{"formula": "the aqueous cleavage of the Zr-O bond of Zr(OH)3-OSi(OH)3 (a cluster model of a silicate of Zr) by HF", "case": "3 further explicit waters, etchant at 1 mol/L, a path on which the metal first binds the new group", "xc": "LC-ωPBE-D3(BJ)/SMD//B3LYP-D4", "remark": "this method missed its lab check; includes the metal's uptake of water; the metal may hold too few waters; forms with a further bridge, which can be much lower, were left out", "free energy of the product complex with respect to the isolated reactants at 25 °C [kJ mol⁻¹]": -52.8}
{"formula": "wet-etch step in which aqueous HF2⁻ breaks the Ge-Si bond of the SiGe cluster model Ge(SiH3)(OH)2-SiH3", "case": "no further explicit waters, etchant at 1 mol/L, associative path", "xc": "ωB97M-V/SMD//B3LYP-D4", "remark": "this method missed its lab check; with so few waters the separated reactants lie too high, so the etchant seems too reactive", "free energy of the product complex with respect to the isolated reactants at 25 °C [kJ mol⁻¹]": -45.4}
{"formula": "the aqueous cleavage of the Si-Si bond of SiH(SiH3)(OH)-SiH3 (a cluster model of silicon) by OH⁻", "case": "3 further explicit waters, etchant at 1 mol/L, associative path", "xc": "PBE0-D3(BJ)/SMD//B3LYP-D4", "remark": "this method missed its lab check", "free energy of the product complex with respect to the isolated reactants at 25 °C [kJ mol⁻¹]": -81.3}
{"formula": "the aqueous cleavage of the Si-N bond of Si(NHSiH3)3-NH2 (a cluster model of silicon nitride) by water (helped by H3PO4)", "case": "3 further explicit waters, etchant at 1 mol/L, associative path", "xc": "ωB97M-V/SMD//B3LYP-D4", "remark": "this method missed its lab check", "free energy of the product complex with respect to the isolated reactants at 25 °C [kJ mol⁻¹]": -63.7}